Calculated properties

## tetragonal CeGeSi (I4_1md, #109)
r²SCAN results
density: 6.13 g/cm³
energy above competing phases: 49 meV/atom
cohesive energy: 4.81 eV/atom
states at Fermi level: 0.73 per eV per atom

## trigonal intermetallic Nb2Ru (P-3m1, #164)
r²SCAN results
density: 9.71 g/cm³
energy above competing phases: -8 meV/atom
cohesive energy: 6.66 eV/atom
states at Fermi level: 0.42 per eV per atom

## tetragonal intermetallic MnCo2Al4 (I4/mmm, #139)
r²SCAN results
density: 5.27 g/cm³
energy above competing phases: 27 meV/atom
cohesive energy: 4.27 eV/atom
states at Fermi level: 0.28 per eV per atom

## hexagonal tungsten molybdenum selenide (WMo3Se8) (P-6m2, #187)
r2SCAN+rVV10 results
density: 7.39 g/cm³
energy above competing phases: 0 meV/atom
cohesive energy: 4.72 eV/atom